Within PET-OMat-S (machine-learned potential), a neutral Sn vacancy (site 1 of 5) in Sn5Ge4Si [Cm] (30-atom cell, from the pure elements) is found to have a formation energy E_f of 1.66 eV.

The (11-20) surface of layered LiRhO2 [R-3m] (6.1 Å film) was studied in vdW-DF2, where its work function φ equals 4.69 eV.

Within LDA, the Pt₄Ru₅ (110) surface [I4/mmm] (t_film = 11.5 Å) is found to have a density of states N(E) averaged over approximately E_F ± 0.2 eV of 1.030 states/eV per atom.

Within r2SCAN+rVV10, FeZn₅Hg₃Se₉ [Cm] (dopants close together) (remark: doubtful: the cells may differ in a second way, such as a distortion that only some of them made, so their differences needn't come from the stated change) is found to have a binding energy E_b of the defect pair (negative for attraction) of -0.180 eV.

Within HSE06, neutral V_Fe in Ni₆Co₃Fe₂Mn [P2/m] (24-atom supercell) is found to have a maximum site-projected spin moment of 3.756 μ_B.

Within HSE06, Bi substituting for Se in a sheet of MgPSe3 (1 in 24) (remark: doubtful) is found to have an electron affinity (EA) of 4.59 eV.

Within r²SCAN, the Zn₂HgSSe₂ (100) surface [I4̄m2] (t_film = 6.0 Å) is found to have an ionization energy of 5.61 eV.

Within r2SCAN-L, vanadium substituting for titanium in C15 Cr₂Ti (1/8 substitution) (remark: doubtful: it includes the strain energy of another functional's geometry) is found to have a ΔE_sub of 0.31 eV.

Sn_P (next to 1 La, 2 Sc and 3 Y) in ScY₂LaP₄ [P2/m] (1/16 substitution) was studied in r2SCAN+SOC, where its density of states N(E) averaged over approximately E_F ± 0.4 eV equals 0.208 states/eV per atom.

Within SevenNet-0 (machine-learned potential), Ga₂GeS [I4̄2d] is found to have an atomic volume of 22.9 Å³/atom.

the Mo₂VTiN₄ (112̄0) surface [P3m1] (t_film = 4.2 Å) was studied in HSEsol+SOC (remark: doubtful: it includes the strain energy of another functional's geometry), where its surface formation energy equals 2.80 J/m^2.

Within r2SCAN+D3(BJ), Al5PAs2Sb2 [R3m] is found to have a calculated maximum gap around the Fermi energy of 0.914 eV and a calculated energy gap between occupied and unoccupied states of 0.914 eV.

Na_Sr in orthorhombic CuSrO₂ (1/8 substitution) was studied in PBEsol, where its density of states N(E) averaged over approximately E_F ± 0.4 eV equals 0.167 states/eV per atom.

Hf3GaC [Cmcm] was studied in PBEsol, where its density of states N(E) averaged over approximately E_F ± 0.4 eV equals 0.566 states/eV per atom.

Within HISS, InRh₄Mg₅ [P4/mmm] is found to have a density of states N(E) averaged over approximately E_F ± 0.2 eV of 0.298 states/eV per atom.

S_P in MgBa₂P₂ [Ibam] (1/12 substitution) was studied in PBEsol (remark: doubtful: it relaxed to a cell whose proportions differ from the given one's by over 8%), where its ΔE_sub equals -1.12 eV.